DFT results

Within WC, monoclinic CoAl (cobalt aluminide) (space group No. 10) is found to have a magnetic moment of 0.2 μB/atom.
monoclinic Co$_2$SbAsS$_2$ (space group No. 4) ((001)-plane biaxial strain: +0.8%) was studied in DFT-PBE, where its volume equals 16 Å³/atom.
ScFePd (space group Imma) was studied in PET-OMat-S (machine-learned potential), where its volume equals 16 Å³/atom.
orthorhombic BaCaOS (space group No. 63) was studied in DFT (r2SCAN), where its lowest optical phonon at the zone centre (negative if imaginary) equals -88.81 cm⁻¹, its mean electronic relative permittivity equals 4.215 and its long-wavelength refractive index (mean over directions) equals 2.053.
hexagonal InSn (space group No. 194) was studied in DFT (r2SCAN), where its density of states within about 0.2 eV of the Fermi level equals 0.452 states/eV per atom.
Heusler AlTaRu$_2$ (space group No. 225) was studied in SCAN, where its formation energy equals -0.9 eV/atom.
rhombohedral LaYGeI$_2$ (space group No. 160) was studied in hybrid DFT (HSE06), where its calculated band gap equals 0.6 eV.
Within r²SCAN+D3(BJ), cubic CsRbSnI$_6$ (space group No. 216) is found to have a volume of 44 Å³/atom.
Cd3SSe2 (space group I4/mmm) was studied in DFT-PBEsol, where its volume equals 22 Å³/atom.
Within PET-OMat-S (machine-learned potential), tetragonal La$_2$MnAlO$_6$ (space group No. 123) (at 5 GPa) is found to have a volume of 11 Å³/atom.
Within DFT-PBE, hexagonal TmLa (space group No. 187) is found to have a magnetic moment of 0.6 μB/atom.
Within r²SCAN+rVV10, TaZrS4 (space group P2/m) (on the lattice of TaPtS4) is found to have a density of states within about 0.2 eV of the Fermi level of 0.355 states/eV per atom.
Within DFT-PBE, rhombohedral Pb$_2$SnHfO$_6$ (space group No. 160) is found to have a density of 9.276 g/cm³, a mean distance to the nearest neighbour of 2.138 Å, a lattice constant a of 5.862 Å and a lattice constant c of 14.57 Å.
Within DFT-PBEsol, rhombohedral CdMnS$_2$ (space group No. 160) (remark: not the ground state) is found to have a calculated band gap of 0.3 eV. Measurements on Mn0.5Cd0.5S (alloy) find an optical gap of 2.24 eV (powder, direct-gap plot, (αhν)^2, diffuse reflectance Tauc plot).
InGaAl2N4 (space group P-42m) was studied in DFT-PBEsol, where its lowest optical phonon at the zone centre (negative if imaginary) equals 152.9 cm⁻¹.
trigonal SnSi$_3$ (space group No. 156) was studied in PET-MAD-S 1.6 (machine-learned potential), where its volume equals 24 Å³/atom.
β-lithium aluminide (space group No. 227) ((111)-plane biaxial strain: +2%) was studied in DFT-PBEsol, where its lattice constant a equals 6.396 Å, its density equals 1.723 g/cm³, its mean distance to the nearest neighbour equals 2.721 Å, its shortest distance from Al to its first shell of neighbours equals 2.728 Å, its longest distance from Al to its first shell of neighbours equals 2.783 Å and its strain normal to the (111) plane equals -0.446 %. Measurements on unstrained LiAl (δ, cubic, Fd-3m) find a density of 1.725 g/cm³. Measurements on unstrained LiAl (B32 (NaTl type), Fd-3m) find a = 6.36 Å.
orthorhombic NaLaZr$_2$O$_6$ (space group No. 25) (at 9 GPa) was studied in HSE06@PBE, where its calculated smallest direct gap equals 5.575 eV.
Within DFT-PBE, trigonal GaBiO$_4$ (space group No. 152) ((0001)-plane biaxial strain: +3%) is found to have an energy relative to the unstrained cell of 2.237 meV/atom and a mean in-plane stress, positive in tension of 0.925 GPa.
Within RPBE, tetragonal La$_2$FeAlO$_6$ (space group No. 123) (at 6 GPa) (remark: doubtful) is found to have a magnetic moment of 0.3 μB/atom.
Within DFT-PBE, 4H-silicon carbide (space group No. 186) ((0001)-plane biaxial strain: -2.4%, cell clamped out of plane) is found to have a lowest optical phonon at the zone centre (negative if imaginary) of 190.2 cm⁻¹ and a mean electronic relative permittivity of 7.030. Measurements on unstrained SiC (4H, P63mc) find an electronic permittivity of 6.56 (in the basal plane).
Co3CdN (space group Pm-3m) was studied in DFT-PBEsol, where its magnetic moment equals 0.6 μB/atom.
TaNbN2 (space group C2) was studied in DFT-PBE, where its density of states within about 0.4 eV of the Fermi level equals 0.130 states/eV per atom.
rhombohedral AgIn (space group No. 166) ((0001)-plane biaxial strain: +2%) was studied in r²SCAN+rVV10, where its density of states within about 0.2 eV of the Fermi level equals 0.341 states/eV per atom.